Simulation summary

| Formula | Symmetry | Functional | Result |
|---|---|---|---|
| YRh2IrGa4 | R-3m | r2SCAN | zz component of the Y electric-field-gradient tensor in its principal axis system 1.70 ×10²¹ V/m²; EFG asymmetry (Y) 0.00; zz component of the Rh electric-field-gradient tensor in its principal axis system -1.81 ×10²¹ V/m²; EFG asymmetry (Rh) 0.00 |
| BaP | C2/m | r2SCAN+rVV10 | zz component of the Ba electric-field-gradient tensor in its principal axis system 5.32 ×10²¹ V/m²; EFG asymmetry (Ba) 0.47; Ba quadrupolar coupling constant CQ (absolute value) 30.3 MHz; max. NQR freq. (Ba) 15.7 MHz; zz component of the P electric-field-gradient tensor in its principal axis system 10.3 ×10²¹ V/m²; EFG asymmetry (P) 0.04 |
| Mo2AlSi3 | P4mm | r2SCAN | zz component of the Al electric-field-gradient tensor in its principal axis system -1.77 ×10²¹ V/m²; EFG asymmetry (Al) 0.00; Al quadrupolar coupling constant CQ (absolute value) 6.28 MHz; max. NQR freq. (Al) 1.88 MHz |
| Ac2Zr2O7 | Fd-3m | r2SCAN | zz component of the Ac electric-field-gradient tensor in its principal axis system -36.8 ×10²¹ V/m²; EFG asymmetry (Ac) 0.00; zz component of the Zr electric-field-gradient tensor in its principal axis system 8.32 ×10²¹ V/m²; EFG asymmetry (Zr) 0.00; Zr quadrupolar coupling constant CQ (absolute value) 35.4 MHz; max. NQR freq. (Zr) 10.6 MHz |
| Ni12CuSb3 | P4/mmm | r2SCAN | zz component of the Cu electric-field-gradient tensor in its principal axis system 1.66 ×10²¹ V/m²; EFG asymmetry (Cu) 0.00; Cu quadrupolar coupling constant CQ (absolute value) 8.85 MHz; max. NQR freq. (Cu) 4.43 MHz |
| Sc3HfCu2 | P4mm | r2SCAN | zz component of the Hf electric-field-gradient tensor in its principal axis system 5.09 ×10²¹ V/m²; EFG asymmetry (Hf) 0.00; Hf quadrupolar coupling constant CQ (absolute value) 415 MHz; max. NQR freq. (Hf) 88.9 MHz |
| ZrSeSI2 | P-1 | r2SCAN+rVV10 | zz component of the Zr electric-field-gradient tensor in its principal axis system -1.37 ×10²¹ V/m²; EFG asymmetry (Zr) 0.10; Zr quadrupolar coupling constant CQ (absolute value) 5.82 MHz; max. NQR freq. (Zr) 1.74 MHz; zz component of the Se electric-field-gradient tensor in its principal axis system 49.9 ×10²¹ V/m²; EFG asymmetry (Se) 0.02 |
| Nb2PtSe6 | C2/m | r2SCAN+rVV10 | zz component of the Nb electric-field-gradient tensor in its principal axis system 4.83 ×10²¹ V/m²; EFG asymmetry (Nb) 0.80; Nb quadrupolar coupling constant CQ (absolute value) 37.3 MHz; max. NQR freq. (Nb) 5.89 MHz |
| Ba2InGa3Sn4 | P-4m2 | r2SCAN | zz component of the Ba electric-field-gradient tensor in its principal axis system -0.44 ×10²¹ V/m²; EFG asymmetry (Ba) 0.10; Ba quadrupolar coupling constant CQ (absolute value) 2.54 MHz; max. NQR freq. (Ba) 1.27 MHz; zz component of the In electric-field-gradient tensor in its principal axis system -5.66 ×10²¹ V/m²; EFG asymmetry (In) 0.00 |
| Sr2NiPt | R3m | r2SCAN+rVV10 | zz component of the Ni electric-field-gradient tensor in its principal axis system -4.19 ×10²¹ V/m²; EFG asymmetry (Ni) 0.00; Ni quadrupolar coupling constant CQ (absolute value) 16.4 MHz; max. NQR freq. (Ni) 8.20 MHz |
| TaNb2Ir | Ama2 | r2SCAN | zz component of the Ta electric-field-gradient tensor in its principal axis system 14.9 ×10²¹ V/m²; EFG asymmetry (Ta) 0.20; Ta quadrupolar coupling constant CQ (absolute value) 1140 MHz; max. NQR freq. (Ta) 243 MHz |
| Li2TeO4 | P4_122 | r2SCAN | zz component of the Te electric-field-gradient tensor in its principal axis system -11.0 ×10²¹ V/m²; EFG asymmetry (Te) 0.81 |
| FePd6Bi | P4/mmm | r2SCAN | zz component of the Fe electric-field-gradient tensor in its principal axis system 0.37 ×10²¹ V/m²; EFG asymmetry (Fe) 0.00; zz component of the Bi electric-field-gradient tensor in its principal axis system 6.68 ×10²¹ V/m²; EFG asymmetry (Bi) 0.00; Bi quadrupolar coupling constant CQ (absolute value) 68.2 MHz; max. NQR freq. (Bi) 11.4 MHz |
| Pd6As | P4/mmm | r2SCAN | zz component of the As electric-field-gradient tensor in its principal axis system 1.26 ×10²¹ V/m²; EFG asymmetry (As) 0.00; As quadrupolar coupling constant CQ (absolute value) 9.45 MHz; max. NQR freq. (As) 4.73 MHz |
| NaBa2Ni3O6 | C2/m | r2SCAN+U | zz component of the Na electric-field-gradient tensor in its principal axis system -0.28 ×10²¹ V/m²; EFG asymmetry (Na) 0.99; Na quadrupolar coupling constant CQ (absolute value) 0.713 MHz; max. NQR freq. (Na) 0.410 MHz |
| Eu(OH)2Cl | P21/m | r2SCAN | zz component of the Cl electric-field-gradient tensor in its principal axis system -2.53 ×10²¹ V/m²; EFG asymmetry (Cl) 0.94; Cl quadrupolar coupling constant CQ (absolute value) 5.00 MHz; max. NQR freq. (Cl) 2.85 MHz |